Compound, System, Theory, Remark, Result
the gas-phase oxidative addition CuI + CH4 → CuH(CH3)I, -, r²SCAN-D4//ωB97X-D3(BJ), "the same calculation in ωB97M-V missed its lab check on transition metals' reaction enthalpies; a species has a lower, rearranged form; a species is a high-lying triplet, not what would really form", ΔH_rxn at 298 K 183.4 kJ mol⁻¹
gas-phase [Ni(tmeda)Cl₂] + O ⟶ [Ni(CH₃N(CH₃)CH₂CHN(CH₃)CH₃)Cl₂] + OH, tmeda: tetramethylethylenediamine, PBE0-D3(BJ)//ωB97X-D3(BJ), the same calculation in ωB97M-V missed its lab check on transition metals' reaction enthalpies; spin-contaminated, ΔH_rxn at 298 K -74.1 kJ mol⁻¹
gas-phase oxidative addition Ru(CH3)Cp(CO) + CH4 → RuH(CH3)2Cp(CO), -, r²SCAN-D4//ωB97X-D3(BJ), "the same calculation in ωB97M-V missed its lab check on transition metals' reaction enthalpies; a species has a lower, rearranged form; the path may end in a higher isomer of the product", ΔH_rxn at 298 K -9.8 kJ mol⁻¹
the gas-phase protolysis NbI5 + (CH3)2NNH2 → Nb(CH3N(CH3)NH)I4 + HI, -, PBE0-D3(BJ)//ωB97X-D3(BJ), the same calculation in ωB97M-V missed its lab check on transition metals' reaction enthalpies, ΔH_rxn at 298 K -38.2 kJ mol⁻¹
insertion reaction GeCl₄ + SiHCl → GeCl₃SiHCl₂ in the gas phase, -, PW6B95-D3(BJ)//ωB97X-D3(BJ), -, ΔH_rxn at 298 K -238.1 kJ mol⁻¹
gas-phase reaction Al(CH3CH(CH3)O)(CH3)2 + Si(OH)2(OSiH3)2 → Al(OSi(OH)(OSiH3)2)(CH3)2 + CH3CH(CH3)OH, second reactant: a molecular model of a geminal silanol; surface modeled: silica, PW6B95-D3(BJ)//ωB97X-D3(BJ), "not checked against measurements; the pair has a much lower bound form, so the molecule may stay on the site instead; the new group bends back onto the metal, which a surface may not allow", ΔH_rxn at 298 K -44.5 kJ mol⁻¹
the gas-phase silylation IrCl(CO)3 + Si2Cl6 → Ir(SiCl3)(CO)3 + SiCl4, -, r²SCAN-D4//ωB97X-D3(BJ), not checked against measurements, ΔH_rxn at 298 K -67.4 kJ mol⁻¹
Rh(CH₂CHCH₂)(CO)₂ + SiCl(CH₃)₃ → RhCl(CO)₂ + Si(CH₂CHCH₂)(CH₃)₃ (gas-phase ligand exchange), -, ωB97M-V//ωB97X-D3(BJ), not checked against measurements, ΔH_rxn at 298 K 137.0 kJ mol⁻¹; ΔGr at 1 bar and 100 °C 125.1 kJ mol⁻¹; ΔGr at 1 bar and 200 °C 122.4 kJ mol⁻¹; ΔGr at 1 bar and 300 °C 119.8 kJ mol⁻¹; ΔGr at 1 bar and 400 °C 117.3 kJ mol⁻¹
gas-phase formation of Nb(CH₃CH₂O)F₄ and HF from NbF₅ and CH₃CH₂OH by protonolysis, -, r²SCAN-D4//ωB97X-D3(BJ), the same calculation in ωB97M-V missed its lab check on transition metals' reaction enthalpies, ΔH_rxn at 298 K 4.4 kJ mol⁻¹
gas-phase abstraction Co(Me-amd)2 + H → Co(CH3NC(CH2)NCH3)(Me-amd) + H2, "Me-amd: N,N'-dimethylacetamidinate", PW6B95-D3(BJ)//ωB97X-D3(BJ), the same calculation in ωB97M-V missed its lab check on transition metals' reaction enthalpies; a ground state's spin is unsure, ΔH_rxn at 298 K -26.9 kJ mol⁻¹
the gas-phase oxidative addition Rh(Me-amd)(CO)2 + Cl2 → Rh(Me-amd)Cl2(CO)2, "Me-amd: N,N'-dimethylacetamidinate", PW6B95-D3(BJ)//ωB97X-D3(BJ), "the same calculation in ωB97M-V missed its lab check on transition metals' reaction enthalpies; a species has a lower, rearranged form; the path may end in a higher isomer of the product", ΔH_rxn at 298 K -201.1 kJ mol⁻¹
the gas-phase ligand exchange Ni(acac)2 + Al(CH3)2Cl → Ni(acac)Cl + Al(acac)(CH3)2, acac: acetylacetonate, ωB97M-V//ωB97X-D3(BJ), not checked against measurements; a ground state's spin is unsure, ΔH_rxn at 298 K -65.4 kJ mol⁻¹; ΔGr at 1 bar and 100 °C -63.8 kJ mol⁻¹; ΔGr at 1 bar and 200 °C -63.8 kJ mol⁻¹; ΔGr at 1 bar and 300 °C -63.8 kJ mol⁻¹; ΔGr at 1 bar and 400 °C -63.8 kJ mol⁻¹
Ni(acac)2(g) + NH₂(g) → Ni(CH₃C(O)CHC(CH₂)O)(acac)(g) + NH₃(g), acac: acetylacetonate, ωB97M-V//ωB97X-D3(BJ), this method missed its lab check on transition metals' reaction enthalpies; a ground state's spin is unsure, ΔH_rxn at 298 K -53.2 kJ mol⁻¹; ΔGr at 1 bar and 100 °C -52.4 kJ mol⁻¹; ΔGr at 1 bar and 200 °C -52.4 kJ mol⁻¹; ΔGr at 1 bar and 300 °C -52.5 kJ mol⁻¹; ΔGr at 1 bar and 400 °C -52.7 kJ mol⁻¹
gas-phase abstraction Ru(C6H6)(chd) + F → Ru(cyclo[CH2CHCHCHCHCH])(C6H6) + HF, "chd: 1,3-cyclohexadiene", PBE0-D3(BJ)//ωB97X-D3(BJ), the same calculation in ωB97M-V missed its lab check on transition metals' reaction enthalpies, ΔH_rxn at 298 K -201.3 kJ mol⁻¹
the gas-phase protolysis Sn(CH3O)2Cl2 + CH3OH → Sn(CH3O)3Cl + HCl, -, PBE0-D3(BJ)//ωB97X-D3(BJ), -, ΔH_rxn at 298 K 63.0 kJ mol⁻¹
gas-phase ligand exchange SiH2I2 + SiH2I2 → SiHI3 + SiH3I, -, CCSD(T)//ωB97X-D3(BJ), not checked against measurements, ΔH_rxn at 298 K 0.3 kJ mol⁻¹
the gas-phase protolysis MnCp2 + CH3CH2OH → Mn(CH3CH2O)Cp + CpH, -, PBE0-D3(BJ)//ωB97X-D3(BJ), the same calculation in ωB97M-V missed its lab check on transition metals' reaction enthalpies; a ground state's spin is unsure, ΔH_rxn at 298 K 39.0 kJ mol⁻¹
protonolysis reaction NbF₅ + CH₃C(O)OH → Nb(CH₃C(O)O)F₄ + HF in the gas phase, -, PW6B95-D3(BJ)//ωB97X-D3(BJ), the same calculation in ωB97M-V missed its lab check on transition metals' reaction enthalpies, ΔH_rxn at 298 K -4.6 kJ mol⁻¹
gas-phase oxidative addition of CH₃OH to Ru(CH₂CHCH₂)₂ to form RuH(CH₂CHCH₂)₂(CH₃O), -, r²SCAN-D4//ωB97X-D3(BJ), the same calculation in ωB97M-V missed its lab check on transition metals' reaction enthalpies, ΔH_rxn at 298 K -73.1 kJ mol⁻¹
"NiCl₂ + SiCl₃ → NiCl + SiCl₄ (abstraction, gas phase)", -, ωB97M-V//ωB97X-D3(BJ), this method missed its lab check on transition metals' reaction enthalpies, ΔH_rxn at 298 K -117.2 kJ mol⁻¹; ΔGr at 1 bar and 100 °C -106.3 kJ mol⁻¹; ΔGr at 1 bar and 200 °C -103.9 kJ mol⁻¹; ΔGr at 1 bar and 300 °C -101.6 kJ mol⁻¹; ΔGr at 1 bar and 400 °C -99.3 kJ mol⁻¹
gas-phase oxidative addition of SiH₂Cl₂ to CoH(PF₃)₃ to form CoH(SiH₂Cl)Cl(PF₃)₃, -, ωB97M-V//ωB97X-D3(BJ), this method missed its lab check on transition metals' reaction enthalpies; an atom bridges the metal and another atom in the product, ΔH_rxn at 298 K -51.9 kJ mol⁻¹; ΔGr at 1 bar and 100 °C 19.4 kJ mol⁻¹; ΔGr at 1 bar and 200 °C 38.9 kJ mol⁻¹; ΔGr at 1 bar and 300 °C 58.3 kJ mol⁻¹; ΔGr at 1 bar and 400 °C 77.6 kJ mol⁻¹
GeH₄ + BCl₃ → GeH₃Cl + BHCl₂ (gas-phase ligand exchange), -, PW6B95-D3(BJ)//ωB97X-D3(BJ), not checked against measurements, ΔH_rxn at 298 K 6.7 kJ mol⁻¹
gas-phase formation of WO(OH)₄ and HCl from WO(OH)₃Cl and H₂O by protonolysis, -, PW6B95-D3(BJ)//ωB97X-D3(BJ), the same calculation in ωB97M-V missed its lab check on transition metals' reaction enthalpies, ΔH_rxn at 298 K 26.5 kJ mol⁻¹
gas-phase formation of TaBr₃F₂ and HBr from TaBr₄F and HF by protonolysis, -, PW6B95-D3(BJ)//ωB97X-D3(BJ), the same calculation in ωB97M-V missed its lab check on transition metals' reaction enthalpies, ΔH_rxn at 298 K -35.8 kJ mol⁻¹